Simulation summary

Calculations on Ho₃ScO₆ in R3̄, rhombohedral with r2SCAN (remark: without LO-TO splitting) yield a top optical phonon of 646 cm-1.

With r2SCAN, we obtain for cubic gadolinium aluminate (remark: has imaginary modes; without LO-TO splitting) a top optical phonon of 760 cm-1.

With r2SCAN+rVV10, we obtain for telluronevskite (Bi₃TeSe₂) (remark: without LO-TO splitting) a top optical phonon of 166 cm-1.

Calculations on Zn₃BeO₄ in Pmn2₁, orthorhombic with r2SCAN (remark: without LO-TO splitting) yield a top optical phonon of 721 cm-1.

Calculations on Gd5Pt3 in P63/mcm with r2SCAN (remark: has imaginary modes; without LO-TO splitting) yield a top optical phonon of 155 cm-1.

With r2SCAN+rVV10, we obtain for SrSb₂Se₄ in Cmcm, orthorhombic (remark: has imaginary modes; without LO-TO splitting) a top optical phonon of 187 cm-1.

With r2SCAN, we obtain for SrBiGaO₅ in C2/c, monoclinic (remark: without LO-TO splitting) a top optical phonon of 726 cm-1.

With r2SCAN+rVV10, we obtain for SnBS₃ in P2₁/c, monoclinic (remark: without LO-TO splitting) a top optical phonon of 739 cm-1.

With r2SCAN+U, we obtain for nickel chromite in Ima2, orthorhombic (remark: without LO-TO splitting) a top optical phonon of 685 cm-1.

With r2SCAN+U, we obtain for AgMnO₂ in Cmcm, orthorhombic (remark: without LO-TO splitting) a top optical phonon of 673 cm-1.

Calculations on Sr2CoReO6 in R-3 with r2SCAN+U (remark: without LO-TO splitting) yield a top optical phonon of 807 cm-1.

Calculations on MgTiIr2 in Fm-3m with r2SCAN (remark: without LO-TO splitting) yield a top optical phonon of 352 cm-1.

Calculations on Sr4MgRe2O12 in R-3m with r2SCAN (remark: has imaginary modes; without LO-TO splitting) yield a top optical phonon of 869 cm-1.

Calculations on PS₂F in Pnna, orthorhombic with r2SCAN+rVV10 (remark: without LO-TO splitting) yield a top optical phonon of 810 cm-1.

Calculations on SrPd in Cmcm, orthorhombic with r2SCAN (remark: without LO-TO splitting) yield a top optical phonon of 143 cm-1.

Calculations on chalcopyrite zinc silicon nitride with r2SCAN (remark: without LO-TO splitting) yield a top optical phonon of 894 cm-1.